Simulation summary

Si0.5Ge0.5(100)-(2×1), with one H on each dimer atom, B atom (in BCl2; bonded to 2 Cl, and to Si of the surface) of the adsorbed product of the step Si-H* + BCl3 → Si-BCl2* + HCl, coverage 0.82 per nm² / r2SCAN ΔSCF on r2SCAN+rVV10 geometries (remark: not checked against measurements; one random arrangement of the alloy; the product may have lower forms) / initial-state part of the B 1s shift (relative to B bonded to 3 Cl in gaseous BCl3) -1.42 eV